rhombohedral potassium hexafluoroplatinate(V) [No. 148] / SevenNet-l3i5 (machine-learned potential) / formation energy from the elements: -1.80 eV per atom
Sr2AuP [R3m] / LDA (remark: doubtful: it includes the strain energy of another functional's geometry) / formation energy from the elements: -0.80 eV per atom